LDA gives Ti₂TaWCo₈ in P3m1, trigonal a DOS within ~0.4 eV of EF of 1.498 states/eV per atom, a degree of spin polarisation around EF of -6.24 % and a largest single-site spin moment (m_max) of 0.724 Bohr magnetons.
WC predicts that Mg_In in CaIn₂Si₂ in P4mm, tetragonal (25% Mg doping) (remark: doubtful) has a DOS within ~0.4 eV of EF of 0.298 states/eV per atom.
rVV10 gives Ag_Cu in theta-Al₂Cu in I4/mcm, tetragonal (1 out of 8) a DOS within ~0.4 eV of EF of 0.346 states/eV per atom.
rev-vdW-DF2 gives GaGe₂SbTe₅ in P3m1, trigonal a DOS within ~0.4 eV of EF of 0.350 states/eV per atom.
PBEsol gives W_Bi in maslovite (PtBiTe) (25% W doping) a DOS within ~0.4 eV of EF of 0.657 states/eV per atom.
WC predicts that Sn_Bi in InBi in P4/nmm, tetragonal (12.5% Sn doping) has a DOS within ~0.4 eV of EF of 0.398 states/eV per atom.
r²SCAN+rVV10 predicts that SiGeC2 in P4/mmm has a DOS within ~0.4 eV of EF of 0.228 states/eV per atom.
rSCAN gives Ta₂Nb₃Mo in P3̄m1, trigonal a DOS within ~0.4 eV of EF of 1.038 states/eV per atom.
PBEsol predicts that Pt_Os in RuB2-type OsB₂ (1 out of 8) has a DOS within ~0.4 eV of EF of 0.273 states/eV per atom.
PBEsol predicts that neutral Oᵢ in TaSnS₂ in P6₃/mmc, hexagonal (calculated in a cell of 32 atoms) has a DOS within ~0.4 eV of EF of 0.302 states/eV per atom.
PBE predicts that W_Mo in MoNbSe₄ in P6̄m2, hexagonal (1 out of 4) has a DOS within ~0.4 eV of EF of 0.400 states/eV per atom.
r2SCAN gives neutral V_Hf (site 2 of 2) in Al₄Hf₃C₆ in R3̄m, rhombohedral (calculated in a cell of 52 atoms) a DOS within ~0.4 eV of EF of 0.238 states/eV per atom.